Computed values

## low-density amorphous structure of InGaZnO4 at 5.24 grams per cubic centimetre, O atom (bonded to 1 In, 1 Ga and 2 Zn at 1.87 to 2.38 Å), sample 7, generated by quenching, no defect introduced
r²SCAN results
remark: such values missed their lab check; a learned potential made the glass
NQCC C_Q for ¹⁷O: -2.22 MHz
ηQ: 0.82